Computed values

Al₂SiTe (space group I4̄2d), (100) slab by r²SCAN+rVV10 => surface energy 0.91 J/m2